First-principles data

formula, case, functional, distance between the Ru and C atoms whose bond is broken in the reaction [Å], Mayer bond order of the Ru–C bond broken in the reaction, distance between the H and O atoms whose bond is broken in the reaction [Å], Mayer bond order of the H–O bond broken in the reaction, ruthenium–oxygen distance for the bond that the reaction forms [Å], bond order (Mayer) of the Ru–O bond formed on going from reactants to products
transition state of the gas-phase protolysis Ru(CH3)Cp(CO)2 + CH3OH → Ru(CH3O)Cp(CO)2 + CH4, "singlet channel, step 2 out of 2", ωB97X-D3(BJ), 3.64, 0.03, 2.91, 0.00, 2.45, 0.07